DFT results

| Formula | Case | Method | Remark | Infrared band strength per cell for out-of-plane polarisation [km/mol] |
|---|---|---|---|---|
| (101) surface of α-cristobalite SiO₂ with 4.9 Q³ silanols/nm² | band of the Si-O stretch of OH bonded to Si (mixed with the bend of OH bonded to Si; motion of the slab's own bonds; one mode per cell) at the reacting site before the step Hf-O-H* + Hf(NMe2)4 → Hf-O-Hf(NMe2)3* + HNMe2 (earlier: HfCl4 binds at O-H and loses Cl as HCl, then H2O replaces the grafted group's Cl with OH, releasing HCl (three times)), 1.6 nm² cell | r2SCAN+rVV10 | not checked against measurements | 60 |